First-principles data

formula, space group, system, functional, result
VCrSn, P4/nmm, -, DFT-r2SCAN, mass density 7.26 g/cm³; atomization energy per atom 3.80 eV/atom; DOS(EF) 0.379 per eV per atom
AlRuVO5, P21/c, -, r2SCAN+U, mass density 5.56 g/cm³; decomposition energy ΔEd (compound minus competing phases) 80 meV/atom; DOS(EF) 0.09 per eV per atom
NaCaCuCl4, Pnma, -, DFT-r2SCAN, mass density 2.63 g/cm³; atomization energy per atom 3.68 eV/atom
Pt₄CuSb₃, R3̄m, -, r2SCAN+rVV10, mass density 13.35 g/cm³; decomposition energy ΔEd (compound minus competing phases) 23 meV/atom; atomization energy per atom 4.97 eV/atom; DOS(EF) 0.47 per eV per atom
NiSi₅, P3̄m1, -, DFT-r2SCAN, mass density 3.21 g/cm³; decomposition energy ΔEd (compound minus competing phases) 41 meV/atom; atomization energy per atom 4.80 eV/atom; DOS(EF) 0.19 per eV per atom
GeC, Immm, -, r2SCAN+rVV10, mass density 4.37 g/cm³; decomposition energy ΔEd (compound minus competing phases) 296 meV/atom; atomization energy per atom 5.59 eV/atom; DOS(EF) 0.26 per eV per atom
ordered In₀.₈Al₀.₂N, Cmc2₁, -, DFT-r2SCAN, mass density 6.43 g/cm³; decomposition energy ΔEd (compound minus competing phases) 21 meV/atom; atomization energy per atom 4.10 eV/atom
TlBiZr2S6, P21/m, no spin, r2SCAN+rVV10, mass density 5.52 g/cm³; atomization energy per atom 4.80 eV/atom